First-principles data

HSE06 on r²SCAN geometries gives an O atom (bonded to 2 In and 1 Ga; 2.69 Å from the defect) (the lower in coupling of 2 such) at an O vacancy holding two H (charge 0; as two H on metals; the missing O was bonded to 3 In and 1 Ga; nearest metals In at 1.9 Å, In at 2.1 Å, Ga at 2.4 Å, In at 2.5 Å and In at 3.9 Å) in a-InGaO (In:Ga = 1:1) (remark: such values missed their lab check; a learned potential made the glass) a C_Q (e²qQ/h) of ¹⁷O of 4.64 MHz.
r2SCAN gives an O atom (bonded to 3 In and 1 Zn; 3.10 Å from the defect) at an O vacancy (charge +2; the missing O was bonded to 2 In and 1 Zn; nearest metals Zn at 1.9 Å, In at 2.2 Å, In at 2.3 Å, In at 3.2 Å and In at 3.5 Å) in a-In–Ga–Zn–O with cation ratio In:Ga:Zn = 10:1:1 (remark: such values missed their lab check; a learned potential made the glass) a C_Q (e²qQ/h) of ¹⁷O of 2.74 MHz and an electric field gradient asymmetry parameter of 0.15.